[r2SCAN on HSE06 geometries] bixbyite In2O3 (Ia-3, no. 206), (Ti_In + O_i) complex, charge 0, spin 1/2, on the In site with 6 O at a mean 2.19 Å, about C1 symmetry, nucleus: In with 6 O at 2.13 to 2.25 Å, 3.03 Å from the atom with the most spin (remark: this charge is never the stable one; the isotropic part lacks core polarization): Fermi contact hyperfine parameter a of ¹¹⁵In = -48.6 MHz, anisotropic ¹¹⁵In hyperfine interaction constant b (A∥ = a + 2b) = -1.50 MHz
[r2SCAN on HSE06 geometries] InGaZnO4 (P2/m), vanadium (V, which isn't a vacancy) on Ga's site, Ga and Zn ordered in rows, charge +1, spin 1/2, about Cs symmetry, nucleus: In with 6 O at 2.14 to 2.22 Å, 3.63 Å from the atom with the most spin, mean of 2 alike (remark: the isotropic part lacks core polarization): Fermi contact hyperfine parameter a of ¹¹⁵In = 71.8 MHz, anisotropic ¹¹⁵In hyperfine interaction constant b (A∥ = a + 2b) = 2.36 MHz